BEEF-vdW on rescaled rev-vdW-DF2 geometries run on single Cu_Si defect 4.4 Å beneath the Si-terminated t-MoSi₂(112) surface (remark: the same calculation in rev-vdW-DF2 missed its lab check on pure metals) finished: formation energy of substitutional Cu on the Si site (referenced to the elemental solids) = 1.77 eV
rev-vdW-DF2 run on one Mo atom filling a single Sc vacancy 2.6 Å beneath the Al/Sc-terminated (111) facet of Al₃Sc (remark: this method missed its lab check on pure metals; run without spin, though it may be magnetic) finished: formation energy of substitutional Mo on the Sc site (referenced to the elemental solids) = 1.04 eV, energy of the impurity at this site relative to the same kind of site 4.9 Å deep (negative means more stable here) = -0.44 eV
rev-vdW-DF2 run on Ga in place of one Ir atom 1.8 Å below the Ir(100) surface (remark: this method missed its lab check on pure metals; the real surface reconstructs, unlike this one) finished: substitution energy of Ga for Ir (Ga referenced to gas-phase GaH₃ minus 3/2 H₂, Ir to solid Ir) = -1.75 eV, energy of the impurity at this site relative to the same kind of site 3.8 Å deep (negative means more stable here) = -0.07 eV
RPBE on rescaled rev-vdW-DF2 geometries run on W in place of one Si atom 3.0 Å below the Si-terminated NiSi2(111) surface, W relaxes off the site (remark: the same calculation in rev-vdW-DF2 missed its lab check on pure metals) finished: formation energy of substitutional W on the Si site (referenced to the elemental solids) = 1.43 eV, energy of the impurity at this site relative to the same kind of site 4.6 Å deep (negative means more stable here) = 0.09 eV
BEEF-vdW on rescaled rev-vdW-DF2 geometries run on substitutional Ag at the Mo site 0.6 Å below the Si-terminated Mo₃Si(110) surface (remark: the same calculation in rev-vdW-DF2 missed its lab check on pure metals) finished: formation energy of substitutional Ag on the Mo site (referenced to the elemental solids) = 0.87 eV, energy of the impurity at this site relative to the same kind of site 4.1 Å deep (negative means more stable here) = -2.04 eV
rev-vdW-DF2 run on Hf-substituted Al₃Ti(110) (Al-terminated, one Al → Hf, site depth 4.0 Å) (remark: this method missed its lab check on pure metals) finished: formation energy of substitutional Hf on the Al site (referenced to the elemental solids) = 0.48 eV
r2SCAN+rVV10 on rescaled rev-vdW-DF2 geometries run on Ni(111) (FM state) with In on one Ni site 4.0 Å deep (remark: the same calculation in rev-vdW-DF2 missed its lab check on pure metals) finished: ΔE for host + InH₃(g) → host with In replacing one Ni + 3/2 H₂(g) + Ni(s, ferromagnetic) = -1.57 eV
RPBE on rescaled rev-vdW-DF2 geometries run on substitutional S atom in the top layer of Cu(110) (remark: the same calculation in rev-vdW-DF2 missed its lab check on pure metals; metastable, as the impurity lies lower away from the site) finished: ΔE for host + H₂S(g) → host with S replacing one Cu + H₂(g) + Cu(s) = -0.61 eV, energy of the impurity at this site relative to the same kind of site 3.7 Å deep (negative means more stable here) = -1.73 eV
RPBE on rescaled rev-vdW-DF2 geometries run on W in place of one Al atom 4.2 Å below the Al/Ni-terminated NiAl(110) surface (remark: the same calculation in rev-vdW-DF2 missed its lab check on pure metals) finished: formation energy of substitutional W on the Al site (referenced to the elemental solids) = 2.31 eV
rev-vdW-DF2 run on single Br_Si defect 0.5 Å beneath the Si-terminated t-WSi₂(112) surface, Br shifts off the site during geometry optimization (remark: this method missed its lab check on pure metals) finished: substitution energy of Br for Si (Br referenced to gas-phase HBr minus ½ H₂, Si to solid Si) = -0.58 eV, energy of the impurity at this site relative to the same kind of site 4.4 Å deep (negative means more stable here) = -4.44 eV
BEEF-vdW on rescaled rev-vdW-DF2 geometries run on Co(0001) (FM state) with S on one Co site 1.9 Å deep (remark: the same calculation in rev-vdW-DF2 missed its lab check on pure metals) finished: substitutional formation energy (S from H₂S(g) − H₂(g), Co to ferromagnetic solid Co) = 1.05 eV, energy of the impurity at this site relative to the same kind of site 4.0 Å deep (negative means more stable here) = 0.24 eV
RPBE on rescaled rev-vdW-DF2 geometries run on Ga in place of one Al atom 4.1 Å below the Al/Co-terminated CoAl(110) surface (remark: the same calculation in rev-vdW-DF2 missed its lab check on pure metals) finished: substitution energy of Ga for Al (Ga referenced to gas-phase GaH₃ minus 3/2 H₂, Al to solid Al) = -0.48 eV